According to r²SCAN, CmSbO₄ in P2₁/c has a formation energy per atom of -2.5 eV atom⁻¹.
According to r²SCAN, ScHfRh₂ in P4/mmm has a formation energy per atom of -1.0 eV atom⁻¹.
According to r²SCAN, LaPdSn₅ in P4/mmm has a formation energy per atom of -0.4 eV atom⁻¹.
At the r2SCAN+rVV10 level, Cs₂Tm₂US₆ in C2/m shows a formation energy per atom of -2.1 eV atom⁻¹.
According to r²SCAN, Sc₂Ru₂In in Immm has a formation energy per atom of -0.4 eV atom⁻¹.
According to r2SCAN+rVV10, Fr₃Ge₂Cl₇ in I4/mmm has a formation energy per atom of -1.7 eV atom⁻¹.
At the r²SCAN level, IrSn₂ in Cmce shows a formation energy per atom of -0.3 eV atom⁻¹.
At the r²SCAN level, Ga₂GeV₁₂S₂₄ in Imm2 shows a formation energy per atom of -1.1 eV atom⁻¹.
According to r²SCAN, BiZrSi₂O₈ in I4̄m2 has a formation energy per atom of -2.7 eV atom⁻¹.
According to r²SCAN, LiNp5S8 in P1 has a formation energy per atom of -2.1 eV atom⁻¹.
According to r²SCAN, Y2ZnGa in Fm-3m has a formation energy per atom of -0.5 eV atom⁻¹.
At the r²SCAN level, CrFe₂Pt₉ in P4/mmm shows a formation energy per atom of -0.3 eV atom⁻¹.
According to r²SCAN, LiGaTeS in Cc has a formation energy per atom of -0.9 eV atom⁻¹.
According to r²SCAN, NiC₂N₄H₂ in Pnnm has a formation energy per atom of 0.0 eV atom⁻¹.
According to r2SCAN+rVV10, C₁₄H₁₆N₄O₄Sn in P1̄ has a formation energy per atom of -0.1 eV atom⁻¹.
According to r²SCAN, Ca₂AsPO₇ in Cm has a formation energy per atom of -2.6 eV atom⁻¹.